Formula  Case  Functional  Remark  Result
(101)-oriented alpha-cristobalite SiO2 with 4.9 Q3 Si-OH surface sites per nm²  band of the Si-O stretch of OH bonded to Mg and Si (one mode per cell) at the reacting site after the step O-SiMe3* + MgCp2 → O-Mg(C5H5)* + Si(C5H5)Me3 (earlier: SiMe3(NMe2) binds at O-H and loses NMe2 as HNMe2), cell area 1.6 nm²  DFT-PBEsol  not checked against measurements; the product may have lower forms; rough, from few k-points  infrared intensity (per cell, summed over both in-plane directions) 73 km/mol
a-InGaZnO4 surface at a coverage of 6.9 OH/nm²  band of the torsion of CH3 bonded to C (mixed with the skeletal bend at N bonded to two C and Si; one mode per cell) at the reacting site before the step O-H* + O-SiH2(NEt2)* → (O)2SiH2* + HNEt2 (earlier: SiH2(NEt2)2 binds at O-H and loses NEt2 as HNEt2), cell area 1.2 nm²  DFT-PBEsol  not checked against measurements; one small patch, and a learned potential made the glass; rough, from few k-points  infrared intensity (per cell, summed over both in-plane directions) 7.0 km/mol
β-Si3N4(10-10) surface terminated with 4.5 NH2 and 4.5 NH per nm²  band of the symmetric N-H stretch of weakly hydrogen-bonded NH2 bonded to Si (one mode per cell) at the reacting site after the step N-H* + Hf(NMe2)4 → N-Hf(NMe2)3* + HNMe2, cell area 1.3 nm²  r²SCAN+rVV10  not checked against measurements; the product may have lower forms  infrared intensity (per cell, field normal to the surface) 3.0 km/mol
hydroxylated α-Al2O3(0001) surface with 15.3 bridging OH groups per nm²  band of the Si-N stretch of N bonded to two C and Si (one mode per cell) at the reacting site before the step O-H* + O-SiMe2(NMe2)* → (O)2SiMe2* + HNMe2 (earlier: SiMe2(NMe2)2 binds at O-H and loses NMe2 as HNMe2), cell area 1.4 nm²  DFT-PBEsol  not checked against measurements; less sure, as it couples to atoms that were held; rough, from few k-points  infrared intensity (per cell, summed over both in-plane directions) 0.5 km/mol
AlN(10-10), with one NH2 on each top Al and one H on each top N  band of the scissor of NH2 bonded to Al (the higher in wavenumber of 2 such; 2 modes per cell) at the reacting site after the step N-H* + N-Hf(NH2)3* → (N)2Hf(NH2)2* + NH3 (earlier: HfCl4 binds at N-H and loses Cl as HCl, then NH3 replaces the grafted group's Cl with NH2, releasing HCl (three times)), 0.9 nm² cell  DFT-PBEsol  not checked against measurements; the product may have lower forms  infrared intensity (per cell, field normal to the surface) 15 km/mol
Si(111), with one CH3 on each top Si atom  band of the umbrella of CH3 bonded to Si (9 modes per cell), 1.2 nm² cell  DFT-PBEsol  not checked against measurements  infrared intensity (per cell, field normal to the surface) 51 km/mol
Ge(100)-(2×1) surface made up of H–Ge–Ge–SH dimers with all SH groups on one side of the row  band of the S-H stretch of SH bonded to Ge (mixed with the S-H stretch of weakly hydrogen-bonded SH bonded to Ge; 2 modes per cell) at the reacting site before the step S-H* + Hf(NMe2)4 → S-Hf(NMe2)3* + HNMe2, cell area 1.3 nm²  DFT-PBEsol  not checked against measurements; rough, from few k-points  infrared intensity (per cell, summed over both in-plane directions) 7.0 km/mol
aminated monoclinic HfO2(001) covered with bridging NH2 (3.8 per nm²) and bridging OH (3.8 per nm²)  band of the antisymmetric Hf-O stretch of OH bonded to two Hf (mixed with the antisymmetric Hf-N stretch of NH bonded to three Hf; one mode per cell) at the reacting site after the step N-H* + HfCl4 → N-HfCl3* + HCl, cell area 1.1 nm²  DFT-PBEsol  not checked against measurements; the product may have lower forms; less sure, as it couples to atoms that were held; rough, from few k-points  infrared intensity (per cell, summed over both in-plane directions) 8.0 km/mol
clean Ru(0001)  band of the skeletal bend at N bonded to two C, Ru and Ta (mixed with the skeletal bend at Ta bonded to four N and three Ru; the lower in wavenumber of 2 such; 3 modes per cell) at the reacting site after the step Ta(NMe2)5 → Ta(NMe2)4* + NMe2*, cell area 1.0 nm²  rev-vdW-DF2  not checked against measurements; the product may have lower forms  infrared intensity (per cell, field normal to the surface) 4.3 km/mol